Ta-Mn-Ag compound Ta3Mn2Ag (space group P4/mmm) by SG4 -> density of states within about 0.2 eV of the Fermi level 0.689 states/eV per atom
Sc-Pd-Co compound ScPd2Co (space group P4/mmm) by MS2 -> density of states within about 0.2 eV of the Fermi level 0.242 states/eV per atom, mean Fermi velocity 5.815 10⁵ m/s, spin polarisation near the Fermi level -46.08 %, largest spin moment on one atom 1.765 μB
MnCoGa (space group I4mm) by rMS-RPBEl -> density of states within about 0.2 eV of the Fermi level 0.206 states/eV per atom, mean Fermi velocity 8.092 10⁵ m/s, spin polarisation near the Fermi level 80.16 %, largest spin moment on one atom 3.542 μB
Ru-Zn-Cd compound RuZn4Cd2 (space group I4/mmm) by PBEsol+SOC -> density of states within about 0.2 eV of the Fermi level 0.418 states/eV per atom
Ta-Ti-W compound Ta3Ti2W3 (space group Immm), uniaxial strain ε = -1.6% along [001] by HSE06 -> density of states within about 0.2 eV of the Fermi level 0.739 states/eV per atom, energy relative to the unstrained cell 2.653 meV/atom, uniaxial stress, positive in tension -2.770 GPa
barium gold arsenide BaAu2As2 (space group P2_1/m) by PBEsol -> density of states within about 0.2 eV of the Fermi level 0.385 states/eV per atom
TiW2Mn (space group P4/nmm), -1.2% biaxial strain in the (001) plane by PBEsol -> density of states within about 0.2 eV of the Fermi level 0.582 states/eV per atom, energy relative to the unstrained cell 6.166 meV/atom, mean in-plane stress, positive in tension -5.702 GPa
Au-Sn compound Au3Sn (space group Fm-3m) by r2SCAN -> density of states within about 0.2 eV of the Fermi level 0.194 states/eV per atom, mean Fermi velocity 11.92 10⁵ m/s, elastic constant C11 99.83 GPa, elastic constant C12 113.6 GPa, elastic constant C44 14.20 GPa
Zr-Cu-Zn compound ZrCu4Zn (space group F-43m) by r2SCAN -> density of states within about 0.2 eV of the Fermi level 0.242 states/eV per atom, shear modulus (Hill average) 65.11 GPa, Young's modulus (Hill average) 170.4 GPa, elastic constant C11 211.8 GPa, elastic constant C12 116.4 GPa, elastic constant C44 80.23 GPa
rubidium potassium mercury antimonide Rb3K2HgSb2 (space group R-3m) by HSE06 -> density of states within about 0.2 eV of the Fermi level 0.427 states/eV per atom
cesium hexafluoroiridate(IV) (Cs2IrF6) (space group Fm-3m), ε_biax = +3% in the (111) plane by vdW-DF-C09 -> density of states within about 0.2 eV of the Fermi level 0.914 states/eV per atom, spin polarisation near the Fermi level -97.72 %, largest spin moment on one atom 0.668 μB
cobalt monoboride (CoB) (space group Pnma), ε_biax = +1.5% in the (100) plane by AM05 -> density of states within about 0.2 eV of the Fermi level 0.192 states/eV per atom
Cd3Sn2S3Te2 (space group R3m) by BEEF-vdW -> density of states within about 0.2 eV of the Fermi level 0.088 states/eV per atom
CrCu2GeSe4 (space group I-42m), ε_biax = -1.5% in the (001) plane by PBEsol -> density of states within about 0.2 eV of the Fermi level 0.515 states/eV per atom, spin polarisation near the Fermi level 60.55 %, largest spin moment on one atom 3.138 μB, energy relative to the unstrained cell 1.593 meV/atom, mean in-plane stress, positive in tension -0.686 GPa
Ge2S3Te, two-dimensional crystal by WC -> density of states within about 0.2 eV of the Fermi level 0.244 states/eV per atom
La-Pd-Ni-Bi compound La2PdNiBi2 (space group P-6m2) by LDA -> density of states within about 0.2 eV of the Fermi level 0.502 states/eV per atom
titanium rhenium arsenide TiReAs2 (space group Pmc2_1) by WC -> density of states within about 0.2 eV of the Fermi level 0.544 states/eV per atom
Y-Pd-Co compound Y2Pd2Co (space group Immm), pressurized to 15 GPa by MS1 -> density of states within about 0.2 eV of the Fermi level 0.756 states/eV per atom
lutetium gallium oxide Lu3GaO (space group Pm-3m) by r2SCAN -> density of states within about 0.2 eV of the Fermi level 0.597 states/eV per atom, shear modulus (Hill average) 49.65 GPa, Young's modulus (Hill average) 127.7 GPa, elastic constant C11 179.6 GPa, elastic constant C12 58.99 GPa, elastic constant C44 43.60 GPa
V-W compound V5W3 (space group P4/mmm) by OFR2 -> density of states within about 0.2 eV of the Fermi level 1.124 states/eV per atom
D019 InTi3, ε_biax = +1% in the (0001) plane by LDA -> density of states within about 0.2 eV of the Fermi level 1.057 states/eV per atom
hexagonal palladium monotelluride, [1-100], [0001] shear strain component = +0.75% by PBEsol -> density of states within about 0.2 eV of the Fermi level 0.475 states/eV per atom, mean Fermi velocity 6.006 10⁵ m/s, energy relative to the unstrained cell 0.052 meV/atom, shear stress 0.144 GPa
Zr-Hg-Al compound Zr2HgAl (space group P4/mmm) by LDA -> density of states within about 0.2 eV of the Fermi level 0.751 states/eV per atom, mean Fermi velocity 3.902 10⁵ m/s
monoclinic barium bismuthate (space group C2/m) by PBEsol -> density of states within about 0.2 eV of the Fermi level 0.056 states/eV per atom
Al-V-Mo compound AlV4Mo5 (space group P4/mmm) by LDA -> density of states within about 0.2 eV of the Fermi level 1.040 states/eV per atom
sodium aluminum fluoride Na2AlF6 (space group P-3m1), pressurized to 15 GPa by LDA -> density of states within about 0.2 eV of the Fermi level 0.846 states/eV per atom
SmAuO2 (space group R-3m) by PBEsol -> density of states within about 0.2 eV of the Fermi level 1.288 states/eV per atom, mean Fermi velocity 0.686 10⁵ m/s, spin polarisation near the Fermi level 100 %, largest spin moment on one atom 5.044 μB
strontium iridium silicide SrIr2Si2 (space group I4/mmm), uniaxial strain ε = -3% along [100] by TASK -> density of states within about 0.2 eV of the Fermi level 0.231 states/eV per atom
niobium tungsten molybdenum selenide NbWMoSe6 (space group P3m1) by rVV10 -> density of states within about 0.2 eV of the Fermi level 0.343 states/eV per atom, shear modulus (Hill average) 29.52 GPa, Young's modulus (Hill average) 74.03 GPa, elastic constant C11 156.5 GPa, elastic constant C12 44.35 GPa, elastic constant C13 16.87 GPa
MnP-type iridium monosilicide (space group Pnma), +1.5% biaxial (001) strain at constant perpendicular cell length by BLYP -> density of states within about 0.2 eV of the Fermi level 0.477 states/eV per atom
omega-phase titanium by HSE12s (remark: doubtful: the average over energy may be far from the value at the Fermi level itself, and can even change the other way) -> density of states within about 0.2 eV of the Fermi level 0.491 states/eV per atom
calcium europium iron silicide CaEuFe4Si4 (space group Cmmm), ε_biax = -1% in the (010) plane by PBEsol -> density of states within about 0.2 eV of the Fermi level 1.263 states/eV per atom, spin polarisation near the Fermi level 2.11 %, largest spin moment on one atom 6.553 μB, energy relative to the unstrained cell 1.527 meV/atom, mean in-plane stress, positive in tension -1.706 GPa